First-principles data

Formula; Case; Method; Pb–water bond distance (avg.) [Å]; Total number of HBs donated to the outer solvating waters; Number of hydrogen bonds donated to the solute by outer-shell water molecules
[Pb(H2O)5]²⁺(aq); square pyramidal, singlet; B3LYP-D4/C-PCM with 12 explicit outer waters; 2.588; 10; 4